Crystal	System	Method	Remark	log10 of the rate constant for non-dissociative desorption in s⁻¹ at 150 °C	log10 of the rate constant for non-dissociative desorption in s⁻¹ at 250 °C
4H-SiC(0001), with one H on each top Si atom	tetrakis(dimethylamido)hafnium adsorbed, 0.98 nm² cell	transition-state theory on ωB97M-V//r2SCAN+rVV10	not checked against measurements; on the hexagonally stacked one of this polytype's two terraces	11.4	12.9